crystal  symmetry  case  method  remark  result
GeSSe  -  free-standing 2D crystal, in-plane strain: -3%, biaxial  PBE+D3(BJ)  doubtful  strain energy 18.00 meV atom⁻¹
triclinic zirconium hafnium titanium oxide (ZrHfTi<sub>2</sub>O<sub>8</sub>)  P-1  under biaxial strain of -2% in the (001) plane  CHGNet 0.3.0 (machine-learned potential)  -  strain energy 8.835 meV atom⁻¹; mean in-plane stress σ<sub>∥</sub> (positive = tensile) -6.062 GPa
Sc2AlGaO6  R3  +2.4% biaxial strain in the (0001) plane, other dimensions held  PBEsol  -  strain energy 17.41 meV atom⁻¹; mean in-plane stress σ<sub>∥</sub> (positive = tensile) 11.40 GPa
tetragonal SnMg<sub>2</sub>SiN<sub>4</sub>  I-4  under biaxial strain of -1% in the (001) plane  SevenNet-l3i5 (machine-learned potential)  -  strain energy 1.289 meV atom⁻¹; mean in-plane stress σ<sub>∥</sub> (positive = tensile) -1.673 GPa
tetragonal strontium zinc nitride (Sr<sub>2</sub>ZnN<sub>2</sub>)  I4/mmm  under biaxial strain of -1% in the (001) plane  PBEsol  -  strain energy 2.032 meV atom⁻¹; mean in-plane stress σ<sub>∥</sub> (positive = tensile) -1.551 GPa
trigonal cadmium mercury sulfide (CdHgS<sub>2</sub>)  P3m1  ε_[0001] = +1%, uniaxial  PET-MAD-S 1.6 (machine-learned potential)  -  strain energy 0.462 meV atom⁻¹; uniaxial stress (+ tensile, − compressive) 0.597 GPa
cubic SnBaO<sub>3</sub>  Pm-3m  +1.5% [110] uniaxial strain, lateral dimensions fixed  PBEsol  -  strain energy 2.548 meV atom⁻¹; uniaxial stress (+ tensile, − compressive) 4.049 GPa
monoclinic scandium copper indium oxide (ScCu<sub>2</sub>InO<sub>4</sub>)  C2/m  under biaxial strain of -1% in the (001) plane  LDA  -  strain energy 2.159 meV atom⁻¹; mean in-plane stress σ<sub>∥</sub> (positive = tensile) -2.439 GPa
rhombohedral GaBAs<sub>2</sub>  R3m  under biaxial strain of +2% in the (10-10) plane  CHGNet 0.3.0 (machine-learned potential)  -  strain energy 4.228 meV atom⁻¹; mean in-plane stress σ<sub>∥</sub> (positive = tensile) 1.498 GPa
monoclinic MgSbF<sub>5</sub>  P2<sub>1</sub>/c  under biaxial strain of +1.6% in the (010) plane  PET-MAD-S 1.6 (machine-learned potential)  -  strain energy 1.601 meV atom⁻¹; mean in-plane stress σ<sub>∥</sub> (positive = tensile) 1.152 GPa
hexagonal LaCl<sub>3</sub>  -  (0001) in-plane biaxial strain of -2.4%, no out-of-plane cell relaxation  PBEsol  -  strain energy 7.783 meV atom⁻¹; mean in-plane stress σ<sub>∥</sub> (positive = tensile) -1.935 GPa
GaAl3O6  R3  -2% uniaxial strain along [0001]  MACE-MPA-0 (machine-learned potential)  -  strain energy 4.087 meV atom⁻¹; uniaxial stress (+ tensile, − compressive) -7.067 GPa
monoclinic SnGeTe<sub>2</sub>  Cm  applied [001]–[010] shear of +2.4%  PW91  -  strain energy 1.683 meV atom⁻¹; shear component of the stress tensor 0.735 GPa
orthorhombic CdMg<sub>3</sub>N<sub>2</sub>I<sub>2</sub>  Cmm2  ε_[010] = +0.8%, uniaxial  PBE+D3  -  strain energy 0.469 meV atom⁻¹; uniaxial stress (+ tensile, − compressive) 0.801 GPa
trigonal Hg<sub>2</sub>Cd<sub>4</sub>STe<sub>5</sub>  P3m1  ε_[0001] = -2%, uniaxial  LDA  -  strain energy 2.272 meV atom⁻¹; uniaxial stress (+ tensile, − compressive) -1.096 GPa
wurtzite MgSe  P6<sub>3</sub>mc  applied [0001]–[11-20] shear of +3.6%  SevenNet-0 (machine-learned potential)  -  strain energy 1.832 meV atom⁻¹; shear component of the stress tensor 0.585 GPa